reaction Ru(cod)(CO)3* → Ru(cyclo[CCH2CH2CHCHCH2CH2CH])(CO)3* + H* on Ru(0001), cod: 1,5-cyclooctadiene by RPBE//rev-vdW-DF2 (remark: a ligand is bound by another atom than usual) → activation barrier from the adsorbed reactant 0.68 eV
surface reaction CHCH₂CH₂C_ads → CCH₂CH₂C_ads + H_ads on single-crystal Ir(111) by rev-vdW-DF2 (remark: this method missed its lab check; the saddle has no imaginary mode on a rigid slab) → activation barrier from the adsorbed reactant 0.01 eV
dissociation of BHOC(CF₃)(CHC(CF₃)(O))* into hfac* and BH* on the Rh(111) surface, hfac: hexafluoroacetylacetonate by r²SCAN+rVV10//rev-vdW-DF2 (remark: the same calculation in rev-vdW-DF2 missed its lab check; the slab's lower magnetic state isn't used) → activation barrier from the adsorbed reactant 1.40 eV
reaction Ni(Me-amd)* → Ni* + Me-amd* on Al/Ni-terminated NiAl(110) precovered with 4.3 CN per nm², 0.94 nm² cell, Me-amd: N,N'-dimethylacetamidinate by rev-vdW-DF2 (remark: this method missed its lab check on clean surfaces' barriers; the surface itself rearranges; the saddle has no imaginary mode on a rigid slab; the layer rearranges into a higher form than its reference, and a lower one may exist; the search may have missed a lower arrangement of the layer) → activation barrier from the adsorbed reactant 0.13 eV
SiI₃OC(CH₃)(CHC(CH₃)(O))* → acac* + SiI₃* on Ni/Si-terminated NiSi(111), acac: acetylacetonate by r²SCAN+rVV10//rev-vdW-DF2 (remark: the same calculation in rev-vdW-DF2 missed its lab check; a lower, chelated state may have been missed; only an estimate, as no saddle converged) → activation barrier from the adsorbed reactant 0.77 eV
SiF* → F* + Si* on Mo(321) by rev-vdW-DF2 (remark: this method missed its lab check) → activation barrier from the adsorbed reactant 0.50 eV
cyclo[CCHCHCHCHCH]* -> CHCHCHCHCCH* on N/Ti-terminated TiN(100) by RPBE//rev-vdW-DF2 → activation barrier from the adsorbed reactant 3.51 eV
H loss from SiH₃Cl* to give SiH₂Cl* and H* on Si-terminated C49-TiSi₂(021) (a axis shortest, b axis longest) by optB88-vdW//rev-vdW-DF2 (remark: the same calculation in rev-vdW-DF2 missed its lab check; the saddle has no imaginary mode on a rigid slab) → activation barrier from the adsorbed reactant 0.19 eV, energy of the transition state relative to the gas-phase reactant -0.20 eV
surface decomposition of SiI₃CH₃* to SiI₂CH₃* + I* on the Si termination of NbSi₂(10-12) by optB88-vdW//rev-vdW-DF2 (remark: the same calculation in rev-vdW-DF2 missed its lab check; an adsorbed state has a lower form, perhaps behind a barrier) → activation barrier from the adsorbed reactant 0.25 eV
*Mo(C₆H₆)₂ → *Mo(C₆H₆) + *C₆H₆ on the Si-terminated (110) facet of Mo₃Si by r²SCAN+rVV10//rev-vdW-DF2 (remark: the same calculation in rev-vdW-DF2 missed its lab check; the path may rise further; only an estimate, as no saddle converged) → activation barrier from the adsorbed reactant 2.35 eV, energy of the transition state relative to the gas-phase reactant 1.24 eV
the reaction SiHCl3* → SiCl3* + H* on Si-terminated NiSi2(111) by rev-vdW-DF2 (remark: this method missed its lab check) → activation barrier from the adsorbed reactant 0.51 eV, energy of the transition state relative to the gas-phase reactant 0.12 eV
surface reaction CH₃CH(CH)NC(CH₃)NCH(CH₃)CH₃_ads → CH₃CH(CH)NC(CH₃)NCH(CH₂)CH₃_ads + H_ads on single-crystal Co(0001) by optB88-vdW//rev-vdW-DF2 (remark: the same calculation in rev-vdW-DF2 missed its lab check) → activation barrier from the adsorbed reactant 0.82 eV
CHNH₂* dissociation to CHNH* + H* over the hexagonal MoSi₂(10-11) surface with Si termination by optB88-vdW//rev-vdW-DF2 (remark: the same calculation in rev-vdW-DF2 missed its lab check) → activation barrier from the adsorbed reactant 1.00 eV
reaction Mo((CH3)3CN)2(N(CH3)2)(NH2)* → Mo((CH3)3CN)2(NH2)* + N(CH3)2* on Mo/N-terminated β-Mo2N(001) by r²SCAN+rVV10//rev-vdW-DF2 (remark: the same calculation in rev-vdW-DF2 missed its lab check; the program warned about an electronic state) → activation barrier from the adsorbed reactant 1.31 eV
Si(CH₃)₃(a) → Si(CH₃)₂(a) + CH₃(a) on the copper (111) surface by optB88-vdW//rev-vdW-DF2 (remark: the same calculation in rev-vdW-DF2 missed its lab check; only an estimate, as no saddle converged) → activation barrier from the adsorbed reactant 1.15 eV